DFT results

intermetallic Pd2NiAl3 in #123
functional: SOGGA
volume: 13.2 Å^3/atom